## gas-phase dissociative ionization e⁻ + Mo(Me-amd) → Mo + Me-amd⁺ (rearranged) + 2 e⁻, Me-amd: N,N'-dimethylacetamidinato
ωB97M-V//ωB97X-D3(BJ) results
remark: not checked against measurements
0 K thermochemical limit for the reaction: 10.87 eV

## gas-phase dissociative electron attachment e⁻ + SiH2MeCl → SiHMeCl⁻ + H
ωB97M-V//ωB97X-D3(BJ) results
remark: not checked against measurements
0 K thermochemical limit for the reaction: 2.25 eV

## reaction SiCl3(NSi2H6)(g) + e⁻ → SiCl2(NSi2H6)⁻(g) + Cl(g)
r2SCAN-D4//ωB97X-D3(BJ) results
remark: not checked against measurements
0 K thermochemical limit for the reaction: 2.19 eV

## dipolar dissociation (DD) of an isolated C2F5CH2OH molecule by electron impact to give OH⁻ and isomerized CF3CF2CH2⁺, parent molecule: 2,2,3,3,3-pentafluoro-1-propanol
ωB97M-V//ωB97X-D3(BJ) results
remark: not checked against measurements
0 K thermochemical limit for the reaction: 10.33 eV

## H⁺ fragment ion production via e⁻ + HfH4 → HfH3 + H⁺ + 2e⁻ in the gas phase
ωB97M-V//ωB97X-D3(BJ) results
remark: not checked against measurements
0 K thermochemical limit for the reaction: 16.84 eV

## reaction GeHFCl2(g) + e⁻ → GeFCl2⁻(g) + H(g)
B2GP-PLYP-D3(BJ)//ωB97X-D3(BJ) results
remark: not checked against measurements
0 K thermochemical limit for the reaction: -0.44 eV

## CoO⁺ + H + 2e⁻ channel in electron ionization of gaseous Co(O)H
r2SCAN-D4//ωB97X-D3(BJ) results
remark: not checked against measurements
0 K thermochemical limit for the reaction: 11.19 eV

## the gas-phase ion-pair formation e⁻ + InMe(SiH3) → In(SiH3)⁺ + CH3⁻ + e⁻
ωB97M-V//ωB97X-D3(BJ) results
remark: not checked against measurements
0 K thermochemical limit for the reaction: 8.40 eV

## the gas-phase ion-pair formation e⁻ + TeOBr → TeO⁺ + Br⁻ + e⁻
B2GP-PLYP-D3(BJ)//ωB97X-D3(BJ) results
remark: not checked against measurements
0 K thermochemical limit for the reaction: 7.84 eV

## the gas-phase dissociative ionization e⁻ + ZrCl(OMe)2 → Zr(OMe)2 + Cl⁺ + 2 e⁻
B2GP-PLYP-D3(BJ)//ωB97X-D3(BJ) results
remark: not checked against measurements; a ground state's spin is unsure
0 K thermochemical limit for the reaction: 18.41 eV

## gas-phase dissociative electron attachment e⁻ + Mg(NEtMe)(OH) → Mg(OH)⁻ + NEtMe
PBE0-D3(BJ)//ωB97X-D3(BJ) results
remark: not checked against measurements
0 K thermochemical limit for the reaction: 1.61 eV

## gas-phase ion-pair formation e⁻ + NbCl4(SMe) → NbCl3(SMe)⁺ + Cl⁻ + e⁻
ωB97M-V//ωB97X-D3(BJ) results
remark: not checked against measurements
0 K thermochemical limit for the reaction: 6.82 eV